First-principles data

Si–O bond cleavage in SiF3-OSiH3 (SiO2 cluster model) by HF with HCl in aqueous solution, 3 additional explicit water molecules, 1 M preassociated etchant, associative pathway
functional: DLPNO-CCSD(T)/CBS//B3LYP-D4 plus ωB97M-V/SMD solvation
remark: this method missed its lab check
Gibbs free energy of the product complex relative to the separated reactants at 25 °C: 24.4 kJ/mol

F diffusing outward at the Rh(111) surface, 1.8 F atoms/nm², from its most stable site 2.15 to 4.3 Å deep to that on the surface
functional: rev-vdW-DF2 + harmonic transition-state theory
remark: not checked against measurements; metastable, as a structure with a displaced host atom lies lower; a lower minimum on the inner side makes the barrier from there higher; the saddle leads to a state with a displaced host atom
log₁₀[k(200 °C)/s⁻¹]: -4.1
log₁₀[k(300 °C)/s⁻¹]: -1.1
log₁₀[k(400 °C)/s⁻¹]: 1.0

gas-phase reaction GaMe2 → GaMe + Me
functional: ωB97M-V//PBE0-D3(BJ)
remark: not checked against measurements
bond dissociation enthalpy, ΔH_298: 136.3 kJ/mol
free energy change ΔG for the reaction at 298 K, 1 bar: 100 kJ/mol
free energy change ΔG for the reaction at 500 K, 1 bar: 73 kJ/mol
free energy change ΔG for the reaction at 700 K, 1 bar: 45 kJ/mol

freestanding (011)-oriented monoclinic HfO2 (P21/c) thin film with a thickness of 8 cation layers, with 3 adsorbed NH3 per face in a 37 Å² surface unit cell
functional: r2SCAN+rVV10
remark: not checked against measurements; sensitive to the arrangement of H
mean nearest-neighbor cation–anion distance in cation layer 7 from the face with higher E_vac: 2.121 Å
mean nearest-neighbor cation–anion distance in cation layer 8 from the face with higher E_vac: 2.142 Å

bixbyite O3Y2, H_{i}–O_{i} complex, global-minimum configuration found for each charge state
functional: DD-r2SCAN
remark: not checked against measurements
V_rel (q = -1, E_F = VBM): 9.2 Å^3
defect relaxation volume in charge state -1 at E_F = E_CBM: 4.6 Å^3
(dE_f/dε_∥)_min over orientations, (001) biaxial strain, tension positive, q = -1, E_F = E_VBM: -145 meV/%
(dE_f/dε_∥)_max over orientations, (001) biaxial strain, tension positive, q = -1, E_F = E_VBM: -51 meV/%
minimum ∂E_form/∂ε over orientations, uniaxial tension along [110] with lateral relaxation, charge state -1, Fermi level at E_v: -108 meV/%
formation energy change per unit tensile strain under [110] uniaxial stress, highest value over orientations, q = -1, E_F at the valence band maximum: -9 meV/%

shandite-type Pd3S2Tl2, structure optimized with r2SCAN
functional: r2SCAN + SOC + Boltzmann transport with a constant mean free path
remark: the same calculation in r2SCAN missed its lab check
single-band carrier concentration at 295 K from the absolute value of the mean R_H: 0.885 ×10²² cm⁻³
carrier Hall mobility normalised to a mean free path of 1 nm at 295 K: 2.51 cm²/Vs

the reaction CH2C* + O* → CHC* + OH* on Cu(111)
functional: rev-vdW-DF2
remark: this method missed its lab check
E_a relative to separately adsorbed reactants: 0.75 eV

silicon–oxygen bond rupture in a cluster model of P2O5–SiO2 glass, SiF3-OPO(OH)2, on reaction with the HF2⁻ anion in aqueous media, plus 3 explicit H2O, etchant conc. 1 M, proceeding associatively
functional: ωB97M-V/SMD//B3LYP-D4
remark: this method missed its lab check
overall free-energy barrier ΔG‡ (25 °C, largest climb from the reactants or any earlier minimum): 30.7 kJ/mol
log10 of the pseudo-first-order Eyring rate constant per bond in s⁻¹ at 25 °C and 1 mol/L etchant: 7.4

amorphous SiO2 with 4.1 OH per nm², carrying the product of O-H* + Mo(cht)(CO)3 → O-Mo(CO)3(cht·H)*, reaction Mo(CO)3(cht·H)* + H2 → MoH(CO)3(cht·H)* + H* (with that H on an atom that held the fragment), 1.45 nm² surface unit cell
functional: rev-vdW-DF2//r2SCAN+rVV10
remark: not checked against measurements; a lower path may exist; one patch of a glass that a learned potential made; the reference surface relaxed to a lower form; the slab has a lower form
transition-state energy referenced to the reactants at infinite separation: 1.23 eV

am-InGaZnO4 with a surface OH concentration of 6.9 per nm², surface O atom (bonded to Ga and Zn, and to Ga of the adsorbate; 0.6 Å below the adsorbate-free surface's top heavy atom) beside reacted GaMe3 (split into C2H6Ga (on O) and CH3 (on Ga)), adsorbate coverage of 0.86 per nm²
functional: HSE06 ΔSCF on r2SCAN+rVV10 geometries
remark: its lab check passed, but had no case like this; one small patch, and a learned potential made the glass; the surface is metastable, as it has a lower form; other products may be lower
binding energy E_b of the oxygen 1s level with respect to the vacuum level of the surface without adsorbates (calibrated to one measured line): 535.13 eV
oxygen 1s core-electron binding energy shift (ΔCEBE) from the same level in the substrate: 0.60 eV

gas-phase dissociative ionization e⁻ + GeCl4(PMe3) → GeCl3(PMe3) + Cl⁺ + 2 e⁻
functional: ωB97M-V//ωB97X-D3(BJ)
remark: not checked against measurements
thermochemical threshold E_th(0 K): 16.21 eV

excess carbon atom in a-Ta4N5, in one cell, at the highest saddle of the easiest endless path, with nearby atoms N 1.45, Ta 2.09, Ta 2.22, Ta 2.25, Ta 2.33 Å away, without zero-point energy
functional: DFT-r2SCAN
remark: not checked against measurements; for H in metallic glasses such barriers are mostly above the measured ones; a learned potential made the glass
activation energy of permeation (per atom, from diamond): 3.80 eV
diffusion activation energy: 4.02 eV

Ru self-diffusion along the coincidence interface of Ru(0001) with two sheets of graphene, 13:16 interface supercell, layers twisted by 13.9°, graphene lattice strained -1% and -1%
functional: r2SCAN+rVV10
remark: the same calculation in r2SCAN missed its lab check; an idealized interface; not relaxed in its magnetic state
vacancy formation energy E_v^f (Ru): 1.18 eV

AlRu (space group Pm-3m), Ga occupying the Ru site at the (110) glide plane, sheared to the top of the [001] slip barrier,
functional: PBEsol on r2SCAN geometries
remark: not checked against measurements; the straight path's top, though a path that relaxes sideways is lower
ΔE_seg (site adjacent to the fault plane, nearest position, negative = segregation favored): 0.069 eV
segregation energy at the lowest-energy site near the fault (negative = bound): 0.002 eV

gallium zinc oxide (amorphous, 1 Ga per 1 Zn), O atom (neighbours Ga at 1.85 Å (which has 4 O), Zn at 2.01 Å (5 O), Zn at 2.04 Å (4 O), Zn at 2.07 Å (4 O); 2.53 Å from the defect) at interstitial H (charge 0; as H on metal; nearest metals Zn at 1.7 Å, Zn at 1.8 Å, Ga at 3.2 Å, Ga at 3.3 Å and Ga at 3.3 Å)
functional: HSE06 on r2SCAN geometries
remark: a learned potential made the glass; the structure isn't a minimum in HSE06; this form is never the stable one in HSE06
isotropic component of the ¹⁷O hyperfine tensor: -32.1 MHz
¹⁷O HFC tensor principal value of least magnitude: -11.5 MHz
¹⁷O hyperfine principal value (intermediate in magnitude): -11.6 MHz
¹⁷O HFC tensor principal value of greatest magnitude: -73.3 MHz

I adlayer on the mixed N/Ti-terminated TiN(100) surface, 1.07 nm² surface supercell
functional: rev-vdW-DF2
remark: not checked against measurements
E_form per adsorbate (mean, 6.5 nm⁻², I2(g) reference): -1.40 eV
E_form per adsorbate (mean, 7.5 nm⁻², I2(g) reference): -1.29 eV
E_form per adsorbate (mean, 8.4 nm⁻², I2(g) reference): -1.16 eV